Computed values

Q: What does DFT-PBEsol give for a cadmium atom occupying a palladium lattice site (10-fold site) in Pd₃S (Cmcm) (1 out of 24)?
A: The substitution energy E_sub is 0.28 eV.

Task: estimate the MACE-MPA-0 (machine-learned potential) result for a cadmium atom occupying a thallium lattice site in BaTl₂S₂ (R-3m) (1 out of 14) (remark: doubtful: it includes the strain energy of another functional's geometry).
Answer: substitution energy E_sub 0.62 eV

Q: What does SevenNet-0 (machine-learned potential) give for a silicon atom occupying a gallium lattice site in Cu₂GaAlO₄ (P-3m1) (1 out of 4)?
A: The substitution energy E_sub is -1.70 eV.

Q: What does DFT-r2SCAN give for an iodine atom occupying a tellurium lattice site (site 5 of 6) in Cd₃Zn₅Te₈ (Pmm2) (1 out of 16) (remark: doubtful)?
A: The substitution energy E_sub is 1.03 eV.

Q: What does DFT-PBEsol give for a carbon atom occupying a nitrogen lattice site (next to 1 Al, 3 Sc and 2 Y) in YSc₄AlN₆ (Cm) (1 out of 12)?
A: The substitution energy E_sub is 4.19 eV.

Task: estimate the WC result for a scandium atom occupying a lithium lattice site in alpha-dilithium oxide (1 out of 32).
Answer: substitution energy E_sub 3.66 eV

Q: What does DFT-PBEsol give for a magnesium atom occupying a cobalt lattice site in olivine cobalt(III) phosphate (1 out of 8) (remark: not the ground state)?
A: The substitution energy E_sub is -4.29 eV.

Q: What does r2SCAN+D3(BJ) give for an indium atom occupying a zinc lattice site in chalcopyrite zinc tin diarsenide (1 out of 8) (remark: doubtful)?
A: The substitution energy E_sub is 0.71 eV.

Task: estimate the DFT-PBEsol result for Ga substituting for In in D019 Ti3In (P63/mmc) (1 in 6).
Answer: substitution energy E_sub -0.61 eV

Task: estimate the DFT (LDA) result for a rubidium atom occupying a potassium lattice site in K₃Ir₂O₆ (R-3) (1 out of 12) (remark: doubtful: it includes the strain energy of another functional's geometry).
Answer: substitution energy E_sub 0.13 eV

Q: What does vdW-DF-C09 give for Sb substituting for S in CrAg3S4 (I-42m) (1 in 16) (remark: doubtful: it includes the strain energy of another functional's geometry)?
A: The substitution energy E_sub is 1.97 eV.

Task: estimate the SevenNet-l3i5 (machine-learned potential) result for Sn substituting for As (next to 3 Ga and 1 In) in InGa3N2As2 (Pm) (1 in 8).
Answer: substitution energy E_sub 1.34 eV

Task: estimate the DFT-PBEsol result for Sc substituting for Zr (site 1 of 2) in Zr3Ir2NiZn2Ga (Cm) (1 in 9).
Answer: substitution energy E_sub 0.00 eV

Task: estimate the r2SCAN-L result for a cesium atom occupying a rubidium lattice site in RbPO₃ (rubidium polyphosphate) (P2₁/c) (1 out of 8) (remark: doubtful: it includes the strain energy of another functional's geometry).
Answer: substitution energy E_sub 0.03 eV

Q: What does MS1 give for Sr substituting for Ca in Ca2SnO4 (Pbam) (1 in 8) (remark: doubtful: it includes the strain energy of another functional's geometry)?
A: The substitution energy E_sub is 0.56 eV.

Q: What does rMS-RPBEl give for a tin atom occupying a silicon lattice site (9-fold site) in hexagonal ScRuSi (1 out of 9) (remark: doubtful: it includes the strain energy of another functional's geometry)?
A: The substitution energy E_sub is 0.96 eV.

Task: estimate the DFT-HSE06 result for C substituting for N (site 3 of 7) in Sc4In3N7 (Imm2) (1 in 14) (remark: doubtful: it includes the strain energy of another functional's geometry).
Answer: substitution energy E_sub 4.06 eV

Task: estimate the DFT-r2SCAN result for Mn substituting for Hf in MgHfPd2 (Fm-3m) (1 in 8).
Answer: substitution energy E_sub 0.58 eV

Task: estimate the DFT-PBEsol result for a manganese atom occupying a platinum lattice site in Y₃Pt₂AuZn₃ (P31m) (1 out of 6).
Answer: substitution energy E_sub 3.24 eV

Q: What does optPBE-vdW give for a selenium atom occupying an oxygen lattice site (3-fold site) in MgNi₄O₈ (R-3m) (1 out of 16) (remark: not the ground state; doubtful: it includes the strain energy of another functional's geometry)?
A: The substitution energy E_sub is 1.44 eV.

Task: estimate the MACE-MPA-0 (machine-learned potential) result for a phosphorus atom occupying an antimony lattice site in Lu₃Au₃Sb₄ (I-43d) (1 out of 16).
Answer: substitution energy E_sub 0.27 eV

Task: estimate the r2SCAN+SOC result for a tungsten atom occupying a vanadium lattice site in L12 VCo₃ (1 out of 8).
Answer: substitution energy E_sub 0.63 eV

Q: What does DFT-HSE06 give for a scandium atom occupying a tantalum lattice site (14-fold site) in Zr₂Ta₃Ge₄ (P2₁/c) (1 out of 12)?
A: The substitution energy E_sub is -0.69 eV.

Task: estimate the MS-PBEl result for Al substituting for Zn (site 2 of 2) in PtCu3Zn4 (Pmma) (1 in 16) (remark: doubtful: it includes the strain energy of another functional's geometry).
Answer: substitution energy E_sub -0.62 eV